| Formula | Case | Method | Remark | Core-level Cr 2p3/2 binding-energy shift (relative to Cr bonded to 6 C in gaseous Cr(CO)6) [eV] |
|---|---|---|---|---|
| α-cristobalite SiO2(101) with 4.9 Q³ silanols/nm² | Cr atom (in C5CrO5; bonded to 5 C, and to O of the surface) of the adsorbed product of the step Cr(CO)6 → Cr(CO)5* + CO, adsorbed at a surface density of 0.61 × 10¹⁴ per cm² | HSE06 ΔSCF on r²SCAN+rVV10 geometries | not checked against measurements; the product may have lower forms; less sure for a transition metal in a compound | -1.15 |